intermetallic Nb8Sn (Fmmm, orthorhombic) was studied in optB86b-vdW, where its DOS within ~0.2 eV of EF equals 1.063 states/eV per atom.
Within HSE06, Be2FrBO3F2 (R32, rhombohedral) (under biaxial strain of +2% in the (0001) plane) is found to have a calculated direct gap Eg,dir of 7.418 eV.
Within r2SCAN, CaZn4Te5 (I-4m2) is found to have a wavenumber of the lowest-lying optical phonon at the Brillouin zone centre (negative if imaginary) of 21.09 cm^-1, a direction-averaged optical dielectric constant of 6.951 and a n∞ (orientational average) of 2.637.
Within HSE06, HfPtSSe3 (P3m1) (at 1.5 GPa) is found to have a calculated direct gap Eg,dir of 1.558 eV.
NbSiAs (P4/nmm, tetragonal) (under biaxial strain of -2% in the (110) plane) was studied in HSE03, where its DOS within ~0.2 eV of EF equals 0.185 states/eV per atom, its energy difference ΔE with respect to the unstrained lattice equals 17.88 meV atom⁻¹ and its direction-averaged in-plane stress σip (positive for tension) equals -9.420 GPa.
the silver copper thallium sulfide AgCuTl2S4 (I-42m, tetragonal) was studied in SevenNet-l3i5 (machine-learned potential), where its elastic stiffness c44 equals 16.83 GPa, its Poisson's ratio (Voigt–Reuss–Hill average) equals 0.379, its longitudinal wave velocity of the polycrystalline aggregate equals 3.379 km/s, its shear sound speed (polycrystalline) equals 1.490 km/s and its Debye temperature (elastic) equals 171.9 K.
intermetallic Rh10SnPb (C2/m, monoclinic) was studied in r2SCAN+rVV10, where its DOS within ~0.4 eV of EF equals 1.160 states/eV per atom and its mixing energy relative to Rh5Sn and Rh5Pb in the Cmmm structure equals 2.210 meV atom⁻¹.
Within r2SCAN, Pb2CdS2Se (Cm) (+2% biaxial strain in the (001) plane) is found to have a wavenumber of the lowest-lying optical phonon at the Brillouin zone centre (negative if imaginary) of 35.91 cm^-1, a direction-averaged optical dielectric constant of 10.15 and a n∞ (orientational average) of 3.186.
the calcium zirconium nitride CaZrN2 (R-3m, rhombohedral) (at 4 GPa) was studied in TM, where its calculated band-gap energy equals 0.45 eV.
Within PET-MAD-S 1.6 (machine-learned potential), the magnesium palladium antimonide Mg2Pd3Sb (P-3m1, trigonal) (under biaxial strain of -2.4% in the (0001) plane) is found to have an energy difference ΔE with respect to the unstrained lattice of 11.55 meV atom⁻¹ and a direction-averaged in-plane stress σip (positive for tension) of -4.734 GPa.
Zn2SiGeSb4 (I-4, tetragonal) was studied in PBEsol, where its K0 equals 55 GPa.
the bismuth telluride Bi2Te5 (C2/m, monoclinic) was studied in LDA, where its wavenumber of the lowest-lying optical phonon at the Brillouin zone centre (negative if imaginary) equals 25.40 cm^-1.
Within rVV10, ScBrI2 (C2/m) is found to have a ΔHf of -1.69 eV/atom.
intermetallic MgWRh2 (P4/mmm, tetragonal) (under biaxial strain of +4.5% in the (100) plane) was studied in PET-OMAD-S (machine-learned potential), where its volume per atom equals 15.6 A^3/atom.
Ru2Ir2Co (Immm) was studied in PBEsol, where its net magnetization equals 0.13 μB per atom.
Within MACE-MPA-0 (machine-learned potential), intermetallic YNiRh (P-6m2, hexagonal) is found to have a wavenumber of the lowest-lying optical phonon at the Brillouin zone centre (negative if imaginary) of 125.3 cm^-1.
the sodium silver selenide NaAgSe (F-43m, cubic) was studied in TASK, where its mh* (harmonic average over directions) equals 0.384 mₑ.
Within BLYP, intermetallic HfTaIn4 (P4/mmm, tetragonal) is found to have a volume per atom of 24.2 A^3/atom.
Within PBEsol, InGa2AlSb2As2 (Cm) (-2% uniaxial strain along [001]) (remark: doubtful: the gap is so narrow that the bands may be crossed or inverted) is found to have a calculated band-gap energy of 0.13 eV.
In experiments on InCuTe2 (I-42d), the formation enthalpy is -107.1 kJ/mol. Within PBEsol, CuAu-ordered InCuTe2 (P-4m2, tetragonal) is found to have a ΔHf of -0.22 eV/atom.
intermetallic TiHfAu (P-3m1, trigonal) was studied in r2SCAN+rVV10, where its volume per atom equals 17.9 A^3/atom.
Ge2BiSbS5 (Cm) (on the lattice of Ge2BiSbSe5) was studied in PET-MAD-S 1.6 (machine-learned potential), where its wavenumber of the lowest-lying optical phonon at the Brillouin zone centre (negative if imaginary) equals -136.8 cm^-1.
Within r2SCAN, intermetallic Mg4RhNi (I422, tetragonal) is found to have an intrinsic resistivity at 300 K of 7.8 micro-ohm cm.
Mg3Ta2NbN6 (C2/m) was studied in r2SCAN+SOC, where its volume per atom equals 10.4 A^3/atom.
intermetallic Hf3Pt2 (P-3m1, trigonal) was studied in PET-MAD-S 1.6 (machine-learned potential), where its K0 equals 139 GPa.
CsNaLi2Te2 (P4mm) was studied in r2SCAN, where its electron effective mass m* equals 0.30 mₑ.
the rubidium sodium copper oxide RbNa2CuO2 (I4/mmm, tetragonal) was studied in PBEsol, where its calculated direct gap Eg,dir equals 2.137 eV.
the indium aluminum gallium sulfide In2AlGaS4 (I-42m, tetragonal) (in the In2AlGaSe4 lattice) was studied in r2SCAN, where its mean NN distance equals 2.473 angstrom and its S-site bond length averaged over the 2 nearest neighbours equals 2.295 angstrom.
Within LDA, Rb2InH5 (I4mm) is found to have a mh* (harmonic average over directions) of 0.857 mₑ.
Sn3Pb5O12 (P1) was studied in r2SCAN, where its wavenumber of the lowest-lying optical phonon at the Brillouin zone centre (negative if imaginary) equals 44.63 cm^-1.
the scandium palladium antimonide ScPd5Sb (P4/mmm, tetragonal) was studied in HSE06, where its ΔHf equals -0.91 eV/atom.
Within PBEsol, KInO2 (P63/mmc) is found to have an elastic stiffness c33 of 164.8 GPa, an elastic stiffness c44 of 37.36 GPa, a Poisson's ratio (Voigt–Reuss–Hill average) of 0.279, a longitudinal wave velocity of the polycrystalline aggregate of 5.482 km/s, a shear sound speed (polycrystalline) of 3.038 km/s and a Debye temperature (elastic) of 414.4 K.